Calculated properties

When a neutral O vacancy (V_O) (site 4 of 4) in SiO2 (silica) in P2_1, #4 (36-site supercell, μ_O at the O-rich limit) is calculated with DFT (PBEsol) (remark: doubtful), the defect formation energy is 5.15 eV.

When a neutral C vacancy in YbC6 in P63/mmc (56-atom cell, C-rich) is calculated with RPBE (remark: doubtful: it includes the strain energy of another functional's geometry), the defect formation energy is 3.60 eV.

When neutral H at an interstitial site (H_i) in Ni (nickel) in R-3m, #166 (biaxially strained by +1.6% in the (111) plane, supercell of 27 atoms, pure-element chemical potentials) is calculated with DFT (PBE), the defect formation energy is 0.06 eV.

When neutral H at an interstitial site (H_i) in beta′-molybdenum trioxide (32-site supercell, μ_Mo at the Mo-rich limit) is calculated with DFT (r2SCAN), the defect formation energy is -0.60 eV.

When a neutral P vacancy (V_P) (next to 3 Be and 1 Ge) in AsBeGeP in Pm, #6 (32-atom cell, chemical potentials of the pure elements) is calculated with PET-OMat-S (machine-learned potential), the defect formation energy is 1.60 eV.

We ran DFT (PBE) on a neutral O vacancy (V_O) (site 3 of 4) in Bi2O8TiW in C2, #5 (24-atom cell, chemical potentials of the pure elements) and found that its defect formation energy is 4.23 eV.

We ran PET-OMat-S (machine-learned potential) on a neutral Al self-interstitial (Al_i) in ordered Ga0.5Al0.5Bi in P3m1, #156 (36-atom cell, chemical potentials of the pure elements) and found that its defect formation energy is 0.99 eV.

We ran DFT (PBE) on a neutral P antisite on the Al site (P_Al) (3-fold site) in Al2NP in P3m1, #156 (36-atom cell, chemical potentials of the pure elements) and found that its defect formation energy is 3.13 eV.

We ran WC on a neutral Sr vacancy (V_Sr) in Cu2O3Sr in Cmmm, #65 (36-atom cell, chemical potentials of the pure elements) (remark: doubtful: it includes the strain energy of another functional's geometry) and found that its defect formation energy is 7.00 eV.

When a neutral Ge vacancy (next to 1 Ge and 3 Sn) in SnGe3 in P63mc (32-atom cell, Ge-rich) is calculated with DFT (PBEsol), the defect formation energy is 1.35 eV.

When a neutral As-on-Ti antisite in Cu4TiP2As2 in P4/mmm (36-atom cell, from the pure elements) is calculated with DFT (PBE), the defect formation energy is 3.56 eV.

When a neutral Sb vacancy (V_Sb) (next to 6 Te) in SSb6Te8 in P-1, #2 (30-atom cell, chemical potentials of the pure elements) is calculated with PBE+D3(BJ) (remark: doubtful), the defect formation energy is 1.45 eV.

When a neutral N vacancy (V_N) (next to 4 Al) in ordered Ga0.5Al0.5N in P3m1, #156 (biaxially strained by +1.6% in the (0001) plane, supercell of 32 atoms, pure-element chemical potentials) is calculated with DFT (PBEsol), the defect formation energy is 5.66 eV.

When a neutral W vacancy (V_W) (next to 4 Nb and 4 W) in NbW4 in I4/mmm, #139 (25-site supercell, μ_Nb at the Nb-rich limit) is calculated with SCAN (remark: doubtful: it includes the strain energy of another functional's geometry), the defect formation energy is 3.79 eV.

We ran rev-vdW-DF2 on a neutral S-on-Se antisite (site 2 of 3) in ZrPtSSe3 in P3m1 (24-atom cell, from the pure elements) and found that its defect formation energy is -0.53 eV.

We ran MACE-MPA-0 (machine-learned potential) on a neutral Ce vacancy in Ce2LaO3 in P-3m1 (24-atom cell, from the pure elements) and found that its defect formation energy is 2.29 eV.

We ran DFT (PBEsol) on a neutral As antisite on the P site (As_P) (next to 3 Al and 1 Ga) in Al2As3Ga3P2 in Cm, #8 (30-atom cell, chemical potentials of the pure elements) and found that its defect formation energy is 0.23 eV.

We ran MACE-MPA-0+D3(BJ) (machine-learned potential) on a neutral P antisite on the In site (P_In) (site 1 of 4) in As2GaIn4P3 in Cm, #8 (30-atom cell, chemical potentials of the pure elements) and found that its defect formation energy is 1.59 eV.

We ran PET-OMat-S (machine-learned potential) on a neutral Zn vacancy (site 6 of 6) in Zn2SSe in P3m1 (36-atom cell, from the pure elements) and found that its defect formation energy is 2.88 eV.

We ran PET-OMat-S (machine-learned potential) on a neutral Se vacancy (V_Se) (site 2 of 2) in Cd4HgSe2Te3 in Imm2, #44 (30-atom cell, chemical potentials of the pure elements) and found that its defect formation energy is 2.41 eV.

When a neutral Ga vacancy (V_Ga) (site 3 of 3) in Ga3InSe3Te in P3m1, #156 (32-atom supercell, +2% in-plane biaxial strain, (0001)-oriented in the ordered crystal's frame, pure-element reservoirs) is calculated with DFT (LDA) (remark: doubtful: it includes the strain energy of another functional's geometry), the defect formation energy is 2.71 eV.

We ran DFT (r2SCAN) on a neutral Ti-on-V antisite in TiVCo2Si2 in Pmn21 (24-atom cell, from the pure elements) and found that its defect formation energy is -0.69 eV.

When a neutral In self-interstitial (In_i) in ordered In0.4Al0.6Sb in Cm, #8 (30-atom cell, chemical potentials of the pure elements) is calculated with PBE+D3 (remark: doubtful: it includes the strain energy of another functional's geometry), the defect formation energy is 1.80 eV.

When a neutral Ge self-interstitial (Ge_i) in GeAs (germanium arsenide) in I4mm, #107 (32-site supercell, μ_As at the As-rich limit) is calculated with DFT (PBE), the defect formation energy is 2.06 eV.